HfO₂(1̄11) (monoclinic, hydroxylated, terminal OH 2.3/nm², bridging OH 2.3/nm²), band of the symmetric In-C stretch of CH3 bonded to In (one mode per cell) at the reacting site after the step O-H* + InMe3 → O-InMe2* + CH4, 1.3 nm² cell | r2SCAN+rVV10 (remark: not checked against measurements; noisy force constants; the product may have lower forms) | out-of-plane IR intensity per cell: 18 km/mol
α-cristobalite SiO₂(101) with a single-silanol density of 4.9 nm⁻², band of the bend of OH bonded to Si (the lower in wavenumber of 2 such; 3 modes per cell) at the reacting site after the step In-O-H* + HfCl4 → In-O-HfCl3* + HCl (earlier: InMe3 binds at O-H and loses Me as CH4, then H2O replaces the grafted group's Me with OH, releasing CH4 (twice)), 1.6 nm² cell | r2SCAN+rVV10 (remark: not checked against measurements; the product may have lower forms) | out-of-plane IR intensity per cell: 110 km/mol